When a neutral vacant Ag site (VAg) in Sr<sub>2</sub>AgAuP<sub>2</sub> (P-6m2, hexagonal) (24-atom cell, from the pure elements) is calculated with SevenNet-0 (machine-learned potential), the formation energy is 0.4 eV. When Br3Cl3PtRb2 (R3m, #160) is calculated with DFT (PBE), the volume is 32 Å³ per atom. When a neutral vacant As site (VAs) (site 2 of 2) in Al<sub>4</sub>PAs<sub>2</sub>Sb (R3m, rhombohedral) (32-atom cell) is calculated with DFT (PBEsol), the mean outward shift of the defect site's first shell of neighbours is -0.403 Å and the largest shift of a host atom is 1.181 Å. As measured, MgSc2Se4 (Fd-3m) has a = 11.118 Å (spinel). We ran DFT (PBEsol) on spinel MgSc<sub>2</sub>Se<sub>4</sub> and found that its lattice constant a is 11.10 Å, its density is 4.182 g/cm³, its mean distance to the nearest neighbour is 2.593 Å and its mean distance from Mg to its 4 nearest neighbours is 2.555 Å. We ran HSEsol on a neutral vacant S site (VS) in WSTe (P-6m2, hexagonal) (24-atom cell) (remark: doubtful: the step to a band edge, which was taken from another method's bands, may not hold here) and found that its computed gap between filled and empty levels is 0.000 eV. When the (11-20) face of Ga<sub>2</sub>AlP<sub>3</sub> (P3m1, trigonal) (3.8 Å film) is calculated with WC (remark: doubtful: it includes the strain energy of another functional's geometry), the surface energy is 0.8 J/m². We ran SevenNet-l3i5 (machine-learned potential) on a Sn-on-Sb substitution (SnSb) in Sb<sub>2</sub>Se<sub>2</sub>Te (R-3m, rhombohedral) (under +3% of biaxial strain in the (0001) plane (on the ordered crystal's own axes), 1 in 14) (remark: doubtful: it includes the strain energy of another functional's geometry) and found that its substitution energy is -0.4 eV. We ran DFT (r2SCAN) on Nb<sub>5</sub>CN<sub>4</sub> (I4/m, tetragonal) and found that its density of states within about 0.2 eV of the Fermi level is 0.364 states/eV per atom. When the (111) face of cubic diamond (C) (12.3 Å film, hydrogen-capped) is calculated with hybrid DFT (HSE06), the electron affinity is 0.8 eV. We ran rev-vdW-DF2 on an ultrathin sheet of PbSi<sub>3</sub>C<sub>3</sub>Sn (P3m1, trigonal) (1 layer) and found that its cleavage energy is 0.5 J/m². We ran DFT (PBE) on the (110) face of RuCoAl<sub>2</sub> (P4/mmm, tetragonal) (4.1 Å film) (remark: doubtful: it includes the strain energy of another functional's geometry) and found that its surface energy is 2.3 J/m². When a neutral vacant Si site (VSi) in TiSi (Cmmm, orthorhombic) (32-atom cell, Ti-rich) is calculated with DFT (PBEsol), the formation energy is 1.0 eV.